Compound, Symmetry, Case, Method, Remark, Result
gaseous SnH2(PH3), -, name: dihydrido(phosphine)tin, binary-encounter-Bethe (BEB) theory on G0W0 levels//ωB97X-D3(BJ), not checked against measurements, incident electron energy at maximum ionization cross section 52 eV
amorphous In-Ga oxide (In:Ga = 1:2), -, "Ga atom (bonded to 4 O; 3.75 Å from the defect) at an O vacancy (charge +2; the missing O was bonded to 2 In and 1 Ga; nearest metals Ga at 2.0 Å, In at 2.1 Å, In at 2.5 Å, In at 3.0 Å and In at 3.2 Å)", LAK on r²SCAN geometries, "such values missed their lab check; a learned potential made the glass; the sign means little, as η is near 1", ⁷¹Ga quadrupole coupling C_Q (eQV_zz/h) -17.6 MHz
transition state of the gas-phase abstraction reaction between RhH(CO)4 and CF3 to give Rh(CO)4 and CHF3, -, reaction path with spin multiplicity 2, ωB97X-D3(BJ), -, Rh-H distance (breaking bond) 1.59 Å; Rh-H Mayer bond order (breaking bond) 0.71; forming C–H bond length 2.12 Å; BO_Mayer(C–H) of the forming bond 0.10
C, Fd-3m, "Hg on C's site, charge +1, spin 3/2, about Td symmetry, nucleus: C with 4 C at 1.52 to 1.55 Å, 2.27 Å from the atom with the most spin, mean of 12 alike", PBEsol on HSE06 geometries, -, isotropic HFCC for ¹³C 9.45 MHz; b(¹³C) (where A∥ = a + 2b) 1.69 MHz; atomic spin population (Voronoi partitioning) 0.038 electrons
Ta interstitial in a-Si2N2O, -, "defect charge +3, E_F at mid-gap, mean over cells (lowest-energy site in each)", DD-PBE0 on r²SCAN geometries, not checked against measurements; a learned potential made the glass; the guest binds to a flaw of the glass in some cells, formation energy with μ_Ta set to the energy of an isolated Ta atom -3.26 eV
hexagonal NbN, P-6m2, "vacancy-mediated migration of Ca, on the Nb sublattice, in a pair with one Nb vacancy", RPBE on r²SCAN geometries, the same calculation in r2SCAN missed its lab check; a structure wasn't relaxed in its final electronic state, Q at fixed vacancy concentration 2.18 eV
α-cristobalite SiO2(101) surface with 4.9 single silanol groups/nm², -, "reaction O-AlMeCl* + NH2 → O-AlCl(CH2)* + NH3 (hydrogen abstraction by a radical; following O-H* + AlMe2Cl → O-AlMeCl* + CH4; the grafted Al is bonded to one O and one OH of the surface), A_cell = 1.63 nm²", rev-vdW-DF2//r²SCAN+rVV10, not checked against measurements; no other adsorption site was searched, reactant adsorption energy (negative if bound) -0.10 eV
TiTaN2, I41/amd, "interstitial O, most stable site, O next to 2 Ti and 2 Ta and 4 N, O taken from H2O with release of H2", RPBE on rescaled r²SCAN geometries, "not checked against measurements; the real crystal is probably full of vacancies, unlike this ideal one", solution energy E_sol excluding zero-point energy 3.77 eV; solution energy including r2SCAN zero-point energy 3.60 eV